BaLaO6I (P312) was studied in HSE06, where its CBM effective mass equals 0.61 mₑ.
Within rVV10, C₈H₁₈N₂O₄ (#12) (at 4 GPa) (remark: doubtful) is found to have a CBM effective mass of 2.03 mₑ.
Ti3Pt3Ge2Si (Imm2) (+1.6% biaxial strain in the (001) plane) was studied in r²SCAN, where its CBM effective mass equals 0.55 mₑ.
CO₂ (#64) (at 0.5 GPa) was studied in r2SCAN+rVV10, where its CBM effective mass equals 0.71 mₑ.
ScOBr (#59) was studied in r2SCAN+D3(BJ) (remark: doubtful), where its CBM effective mass equals 1.62 mₑ.
CH₈N₄O₄Se (#2) was studied in HSE06+D3(BJ), where its CBM effective mass equals 0.87 mₑ.
Y2O2Te (I4/mmm) (-1% biaxial strain in the (110) plane) was studied in PBEsol (remark: doubtful), where its CBM effective mass equals 2.09 mₑ.
Within HSE06, C₁₀H₁₄O₄Pt (#2) (remark: doubtful) is found to have a CBM effective mass of 2.58 mₑ.
Within PBEsol, MgLaScO₄ (#39) (on the lattice of MgLaLuO4) is found to have a CBM effective mass of 1.07 mₑ.
Within r²SCAN, GeAs₂O₇ (#176) is found to have a CBM effective mass of 0.46 mₑ.
Within r²SCAN, Ga₂SnGeO₇ (#8) is found to have a CBM effective mass of 0.27 mₑ.
elpasolite Cs₂KGaF₆ (+3% uniaxial strain along [001], other dimensions held) was studied in PBEsol, where its CBM effective mass equals 0.48 mₑ.
Within r²SCAN, ordered Sr₀.₅Ba₀.₅O₂ (#12) is found to have a CBM effective mass of 0.58 mₑ.
CsAcTe₂ (#194) was studied in HSEsol, where its CBM effective mass equals 0.47 mₑ.
Pb3O4 (Pbam) (+0.5% uniaxial strain along [100]) was studied in r2SCAN+rVV10, where its CBM effective mass equals 0.53 mₑ.
C5FeO5 (C2/c) (at 1 GPa) was studied in r2SCAN+D3(BJ) (remark: doubtful: two programs disagree under rVV10), where its CBM effective mass equals 3.62 mₑ.